First-principles data

## β-Ga2O3 (C2/m) with substitutional Ge_Ga at a concentration of 1.6×10²¹ cm⁻³ (4.17% of Ga sites), periodically repeated neutral dopants, site with 4 O neighbors and point symmetry m, r2SCAN lattice constants of the pristine host, no SOC
DFT-r2SCAN results
remark: not checked against measurements; another form is close in energy, and other methods may prefer it
dopant-induced VB edge shift (host-core reference): -0.053 eV
fraction of spectral weight preserved at the valence band edge: 97 %
Ge contribution to the valence band maximum: 0.1 %
doping-induced conduction band edge shift (aligned at the host cores): -0.172 eV
retained spectral weight at the conduction band minimum (CBM): 98 %
percentage contribution of germanium to the conduction band minimum (CBM): 4.1 %

## decomposition of surface-bound Mo(CH3C(CH2)(CH3)N) to adsorbed Mo and adsorbed CH3C(CH2)(CH3)N on molybdenum (111)
optB88-vdW//rev-vdW-DF2 results
remark: this method puts whole depositions too far uphill
surface reaction energy ΔE, each adsorbate in its own cell: 0.18 eV

## hydroxylated monoclinic HfO2(-111) surface (2.3 terminal OH/nm², 2.3 bridging OH/nm²), surface Hf atom (bonded to 6 O and H; 1.6 Å below the adsorbate-free surface's top heavy atom; one of 2 alike) beside intact adsorbed Si2H6, 0.76 nm⁻² coverage
r2SCAN+rVV10 results
minimum Hf–O bond length: 2.00 Å
longest Hf-O bond distance: 2.30 Å
internuclear distance of the hafnium-hydrogen bond: 2.07 Å

## Dy2O3 (Ia-3), S replacing O
G0W0@r2SCAN + r2SCAN relaxation energies results
remark: an unsure finite-size correction; the host's gap may be too narrow; not converged with the cell's size; not checked against measurements; 4f levels left out
(4+/6+) level relative to the valence band maximum: 0.78 eV